Calculated properties

Q: What does DFT (PBE) give for MnBaO2 (P3121)?
A: The largest atomic moment is 3.32 μB, the magnetisation is 0.00 T and the lead of parallel spins over the best other order is -263 meV per magnetic atom.

Q: What does r2SCAN meta-GGA give for Sc5OsSb3 (P63/mcm)?
A: The largest atomic moment is 0.44 μB, the magnetisation is 0.09 T, the size of the spin polarisation at Fermi level is 12 % and the lead of parallel spins over the best other order is 9 meV per magnetic atom.

Q: What does r2SCAN meta-GGA give for GaNiCo4 (P-6)?
A: The largest atomic moment is 1.89 μB, the magnetisation is 1.29 T, the size of the spin polarisation at Fermi level is 71 % and the lead of parallel spins over the best other order is 71 meV per magnetic atom.

Task: estimate the r2SCAN meta-GGA result for CoZn2O3 (Cmc21).
Answer: largest atomic moment 2.40 μB, magnetisation 0.00 T and lead of parallel spins over the best other order -7 meV per magnetic atom

Q: What does r2SCAN+rVV10 give for Mn2PbGeO6 (R3)?
A: The largest atomic moment is 4.02 μB, the magnetisation is 0.00 T and the lead of parallel spins over the best other order is -16 meV per magnetic atom.

Q: What does r2SCAN+U give for MoMg2O4 (Cmmm)?
A: The largest atomic moment is 1.09 μB, the magnetisation is 0.00 T and the lead of parallel spins over the best other order is -25.6 meV per magnetic atom.

As measured, FeS (hexagonal) has an ordered moment of 4 μB (for Fe, neutron diffraction).
Q: What does r2SCAN+rVV10 give for FeS (C2)?
A: The largest atomic moment is 2.95 μB, the magnetisation is 0.00 T and the size of the spin polarisation at Fermi level is 0.0 %.

Q: What does r2SCAN meta-GGA give for CaVOS2 (P-1)?
A: The largest atomic moment is 1.05 μB, the magnetisation is 0.00 T and the lead of parallel spins over the best other order is -13 meV per magnetic atom.